Calculated properties

magnesium oxide (P4₂/mnm, no. 136), -1% [001] uniaxial strain
functional: LAK
hole mass (harmonic mean over directions): 2.117 m_e
energy relative to the unstrained cell: 0.636 meV/atom
uniaxial stress, positive in tension: -1.503 GPa

PZT 50/50 (P4mm, no. 99), +0.75% [100] uniaxial strain
functional: DFT-PBE
remark: doubtful
hole mass (harmonic mean over directions): 0.495 m_e

Sr2TiHfO6 (I4/m)
functional: DFT-PBE
remark: doubtful
hole mass (harmonic mean over directions): 2.035 m_e

In₂ScAlN₄ (Pm, no. 6), (100) plane strained biaxially by +1%
functional: DFT-PBEsol
remark: doubtful
hole mass (harmonic mean over directions): 0.384 m_e

arsenic triiodide (R-3, no. 148), +0.8% [1-100] uniaxial strain
functional: r2SCAN+D3(BJ)
remark: doubtful
hole mass (harmonic mean over directions): 1.411 m_e

stishovite (SiO2) (P42/mnm), +4.5% shear strain between [001] and [110]
functional: DFT (LDA)
hole mass (harmonic mean over directions): 1.228 m_e
energy relative to the unstrained cell: 12.18 meV/atom
shear stress: 11.15 GPa

W₄SSe₇ (P3m1, no. 156), (0001) plane strained biaxially by +0.8%
functional: GFN1-xTB (tight binding)
hole mass (harmonic mean over directions): 0.815 m_e
energy relative to the unstrained cell: 1.462 meV/atom
mean in-plane stress, positive in tension: 1.579 GPa

yttrium oxide (P2₁/m, no. 11), +1.5% biaxial (010) strain at constant perpendicular cell length
functional: DFT (r2SCAN)
hole mass (harmonic mean over directions): 1.271 m_e
energy relative to the unstrained cell: 6.729 meV/atom
mean in-plane stress, positive in tension: 5.402 GPa

LuAlSe₃ (C2/m, no. 12)
functional: DFT-PBE
hole mass (harmonic mean over directions): 0.367 m_e

Ga3AlPAs3 (Cm), +1.6% biaxial strain in the (010) plane
functional: DFT-PBEsol
hole mass (harmonic mean over directions): 0.127 m_e
energy relative to the unstrained cell: 5.250 meV/atom
mean in-plane stress, positive in tension: 2.445 GPa

lutetium niobate (I4₁/amd, no. 141)
functional: DFT-PBEsol
hole mass (harmonic mean over directions): 1.371 m_e
shear modulus (Hill average): 34.39 GPa
Young's modulus (Hill average): 95.76 GPa
elastic constant C11: 252.0 GPa
elastic constant C12: 91.39 GPa

titanium dioxide(B) (C2/m, no. 12)
functional: GFN1-xTB (tight binding)
remark: doubtful
hole mass (harmonic mean over directions): 2.915 m_e
experiment: TiO2 (anatase, I41/amd): hole mass 0.8 m_e (298 K)

WMoS₂Te₂, isolated sheet, isotropic in-plane strain of +1.2%
functional: DFT-PBEsol
hole mass (harmonic mean over directions): 0.528 m_e
energy relative to the unstrained cell: 3.329 meV/atom
mean in-plane stress, positive in tension: 1.512 N/m

RbKMg₂F₆ (Fm-3m, no. 225)
functional: DFT-PBE
remark: doubtful
hole mass (harmonic mean over directions): 2.655 m_e

In₅Sc₃N₈ (P-4, no. 81)
functional: DFT-PBEsol
remark: doubtful
hole mass (harmonic mean over directions): 2.671 m_e

scandium oxide (C2/m, no. 12)
functional: rev-vdW-DF2
hole mass (harmonic mean over directions): 2.439 m_e

CdMg₄O₅ (I-4m2, no. 119)
functional: DFT (r2SCAN)
remark: doubtful
hole mass (harmonic mean over directions): 1.638 m_e

Ba₃ZrTi₂O₉ (P4/mmm, no. 123), (100) plane strained biaxially by +3%
functional: DFT-PBEsol
remark: doubtful
hole mass (harmonic mean over directions): 1.275 m_e
energy relative to the unstrained cell: 24.19 meV/atom

SiGeO₄ (I4₁md, no. 109)
functional: DFT-PBEsol
hole mass (harmonic mean over directions): 1.248 m_e

BaS2 (I4/mmm)
functional: DFT (r2SCAN)
hole mass (harmonic mean over directions): 1.251 m_e

BaSrZr₂O₆ (Imm2, no. 44), under 4 GPa pressure
functional: DFT (LDA)
remark: doubtful
hole mass (harmonic mean over directions): 2.381 m_e

WMoS₃Te (P3m1, no. 156)
functional: DFT (LDA)
hole mass (harmonic mean over directions): 0.761 m_e

Al₂TeSe (P-6m2, no. 187)
functional: rev-vdW-DF2
hole mass (harmonic mean over directions): 0.326 m_e

GeSi₁₃ (R3m, no. 160), (0001) plane strained biaxially by -2%
functional: GFN1-xTB (tight binding)
remark: doubtful: the gap is so narrow that the bands may be inverted
hole mass (harmonic mean over directions): 0.300 m_e

BiPb₂TaO₆ (Fm-3m, no. 225)
functional: RPBE
hole mass (harmonic mean over directions): 0.351 m_e

PbBi2Nb2O9 (I4/mmm)
functional: PBE+D3(BJ)
hole mass (harmonic mean over directions): 0.851 m_e

GeSi₅N₈ (Pm, no. 6), (010) plane strained biaxially by -1.2%
functional: DFT-PBEsol
hole mass (harmonic mean over directions): 1.027 m_e
mean in-plane stress, positive in tension: -6.353 GPa

ScAl₃O₆ (R3, no. 146)
functional: DFT (LDA)
remark: doubtful
hole mass (harmonic mean over directions): 1.045 m_e

SnGeSeS₃ (P1, no. 1), -1% [001] uniaxial strain
functional: DFT-PBEsol
remark: doubtful
hole mass (harmonic mean over directions): 0.514 m_e

PbSi₅N₈ (Pm, no. 6)
functional: GFN1-xTB (tight binding)
remark: doubtful
hole mass (harmonic mean over directions): 2.066 m_e

BeCd₂HgS₄ (Pm, no. 6)
functional: DFT-PBE
hole mass (harmonic mean over directions): 0.330 m_e
shear modulus (Hill average): 22.03 GPa
Young's modulus (Hill average): 58.69 GPa

MnBr2 (C2/m), -0.8% biaxial strain in the (001) plane
functional: MS2
remark: doubtful
hole mass (harmonic mean over directions): 1.398 m_e